Computed values

| Formula | Symmetry | Case | Functional | Remark | Result |
|---|---|---|---|---|---|
| clean (0001) surface of ruthenium | - | tetrakis(dimethylamido)hafnium adsorbed on a full inhibitor layer of benzenethiol (bound by PhSH → C6H5* + S* + ½ H2; 1.9 per nm²), in-plane cell area 1.57 nm² | r2SCAN+rVV10 | - | closest Hf···S contact, Hf of the molecule to S of an inhibitor 3.95 Å; precursor Hf height above the top non-hydrogen atom of the undisturbed layer 3.4 Å; Bader charge of the adsorbate 0.02 e |
| HfCl4(ads) on bare monoclinic-phase HfO2(001) | - | 0.95 intact molecules per nm² | r2SCAN+rVV10 | not checked against measurements; partly dissociated, with a bond stretched by over 18%; the surface is metastable, as it has a lower form; a bond of the surface opens | energy of adsorption, negative when adsorption is favorable -4.39 eV |
| one molybdenum atom on free-standing monolayer 1H-WSe2 with one tungsten vacancy | - | - | HSE06+rVV10 on r2SCAN+rVV10 geometries | not checked against measurements; leaving the opening costs more | through-plane migration barrier across the sheet from the deepest site 8.40 eV |
| GaAs | - | interstitial silicon (Si(i)) diffusion, path: the lowest for long-range travel, charge +2 | PBEsol | the same calculation in r2SCAN missed its lab check | pressure derivative of the migration barrier, dE_m/dP 4.2 Å^3; rate of change of the diffusion barrier with equibiaxial tensile strain in the (001) plane, lowest value over orientations -33 meV/%; rate of change of the diffusion barrier with equibiaxial tensile strain in the (001) plane, highest value over orientations 6 meV/%; min. dE_m/dε over orientations (uniaxial stress ∥ [110], tensile ε > 0) -87 meV/%; upper limit over orientations of the slope of hopping barrier versus tensile strain, uniaxial loading along [110] 55 meV/% |
| alpha-quartz SiO2 | P3221, trigonal | complex formed by a carbon dopant on a silicon site and a carbon dopant on an oxygen site (C(Si)–C(O)), charge 0, C1 symmetry, local vibrational mode: the 2nd highest of 3 | r²SCAN | its lab check passed, but had no case like this | harmonic wavenumber ν̃ 1334 cm⁻¹; wavenumber ν̃ in the harmonic approximation with both defect C atoms labelled with C-13 instead of C-12 1308 cm⁻¹ |
| hydroxylated m-ZrO2(-111) surface (4.5 bridging OH/nm²) | - | reaction O-H* + HfCl4 → O-HfCl3* + HCl at a full inhibitor layer of aniline (bound by aniline + OH* → C6H6N* + H2O; 2.3 per nm²), less one molecule per cell,, in-plane cell area 1.33 nm² | HSE06-D3(BJ)//r2SCAN+rVV10 | not checked against measurements; the separated products may be too high | energy of the separated products relative to the separated reactants -2.22 eV |
| decomposition of adsorbed CHCC to adsorbed CH and adsorbed C2 on Al/Ir-terminated IrAl(110) | - | - | rev-vdW-DF2 | this method missed its lab check | activation energy from the adsorbed reactant 0.86 eV |
| non-crystalline In2O3 | - | In atom (neighbours O at 2.05, 2.14, 2.19, 2.20 and 2.54 Å; H at 1.86 Å; nearest metal In at 3.13 Å; 1.86 Å from the defect) at interstitial H (charge -1; as H on metal; nearest metals In at 1.9 Å, In at 1.9 Å, In at 2.7 Å, In at 2.7 Å and In at 3.4 Å) | HSE06 on r2SCAN geometries | such values missed their lab check, which had only other elements; a learned potential made the glass; usually not the lowest form at this charge; includes a lasting rearrangement of the glass; the sign means little, as η is near 1 | C_Q(¹¹⁵In) 231 MHz; electric field gradient asymmetry parameter 0.89 |
| AlClI2 on the Al-terminated (001) surface of θ-phase CuAl2 | - | - | r2SCAN+rVV10//rev-vdW-DF2 | the same calculation in rev-vdW-DF2 missed its lab check on binding energies | adsorption free energy in the harmonic approximation at 200 °C and 10 Pa -0.73 eV; adsorption free energy in the harmonic approximation at 300 °C and 10 Pa -0.47 eV; adsorption free energy in the harmonic approximation at 400 °C and 10 Pa -0.21 eV |
| AbA BaB-stacked van der Waals heterostructure of monolayer MoSSe (S-Mo-Se, S side down) on monolayer MoSe2 | - | stacking sequence read from the bottom up, capital letters denote anions, lattice-matched by strain | rev-vdW-DF2 with spin-orbit coupling | not checked against measurements | absolute K-point VBM position (referenced to the vacuum above) -4.770 eV; wavefunction weight on layer 1 from the bottom at the valence band edge Ev 100 %; wavefunction weight on layer 2 from the bottom at the valence band edge Ev 0.00 %; EC(K) − E_vac,top -4.005 eV; contribution of layer 1 from the bottom to the conduction band minimum 0.00 %; contribution of layer 2 from the bottom to the conduction band minimum 100 % |
| short-circuited capacitor of tetragonal P4mm KNbO3(001) with TiN(001) electrodes | - | 17 cation planes thick, ending in NbO2, rock-salt TiN strained to fit the film, abrupt single-domain model, planes counted from the interface that the polarization points away from | r2SCAN+rVV10 | not checked against measurements; the electrode is strained by up to 6.0% | average cation charge from Bader analysis in cation layer 7 2.84 e; average cation charge from Bader analysis in cation layer 8 0.83 e; average cation charge from Bader analysis in cation layer 9 2.84 e; average cation charge from Bader analysis in cation layer 10 0.83 e; average cation charge from Bader analysis in cation layer 11 2.84 e; average cation charge from Bader analysis in cation layer 12 0.83 e |
| amorphous indium gallium zinc oxide with an atomic ratio of In:Ga:Zn = 5:1:6 | - | O atom (neighbours Zn at 1.96 Å (which has 5 O), Zn at 2.05 Å (4 O), In at 2.16 Å (6 O), In at 2.24 Å (5 O)), defect-free, melt-quenched sample 1, broadened by 1 eV, energy scale aligned to the experimental peak of ZnO | r2SCAN with half a core hole | such values missed their lab check; a learned potential made the glass | onset energy of the oxygen K-edge NEXAFS spectrum at the 0.25 Mb level 531.24 eV; E_centroid (O K-edge XAS, 528–548 eV) 538.67 eV; O K-edge XAS peak position (1st of 3 peaks) 533.9 eV; O K-edge XAS peak position (peak 2 of 3) 538.2 eV; oxygen K-edge NEXAFS peak position (3rd peak out of 3) 545.5 eV |